thermal ALD of Mo on Mo(110) from Mo((CH3)3CN)2Cl2, then O2, then H2 (doses: 10 Pa for 2 s then 100 Pa for 10 s then 100 Pa for 10 s, with 5 s purges) was studied in a mean-field microkinetic model on r²SCAN+rVV10//rev-vdW-DF2 (worse than guessing on published processes) (remark: this model missed its lab check; the model has no sink for the precursor's carbon, so any that stays limits growth; saturation is unsure, as dense layers rebuild the surface; no growth of Mo, with solid MoO2 favoured; that may be false, as this functional puts deposition too far uphill), where its net Mo growth per cycle (100 °C) equals 0.00 atoms/nm², its net Mo growth per cycle (200 °C) equals 0.00 atoms/nm², its net Mo growth per cycle (300 °C) equals 0.00 atoms/nm² and its net Mo growth per cycle (400 °C) equals 0.00 atoms/nm². Mo$_{3}$Si-on-Mo$_{3}$Si(110) thermal ALD (Si-terminated starting surface, MoF$_{5}$ pulse then SiH$_{2}$I$_{2}$ pulse) (doses: 10 Pa for 2 s then 100 Pa for 10 s, with 5 s purges) was studied in a mean-field microkinetic model on r²SCAN+rVV10//rev-vdW-DF2 (worse than guessing on published processes) (remark: this model missed its lab check; growth from the precursor alone may be false; some by-products' volatility is assumed; saturation is unsure, as dense layers rebuild the surface; self-limited growth, off the film's composition; the amount may depend on the film's assumed reach; the outcome rests on a by-product's vapour pressure, which is very unsure), where its net Mo growth per cycle (200 °C) equals 16 atoms/nm² and its net Si growth per cycle (200 °C) equals 31 atoms/nm². thermal ALD of MoSi2 on Si-terminated tetragonal MoSi2(112) from Mo(N(CH3)2)4, then Si2H6 (doses: 10 Pa for 2 s then 100 Pa for 10 s, with 5 s purges) was studied in a mean-field microkinetic model on optB88-vdW//rev-vdW-DF2 (worse than guessing on published processes) (remark: this model missed its lab check; growth from the precursor alone may be false; the model has no sink for the precursor's carbon, so any that stays limits growth; saturation is unsure, as dense layers rebuild the surface; no growth of MoSi2, with solid Si3N4 favoured; that may be false, as this functional puts deposition too far uphill), where its net Mo growth per cycle (100 °C) equals 0.00 atoms/nm² and its net Si growth per cycle (100 °C) equals 0.00 atoms/nm².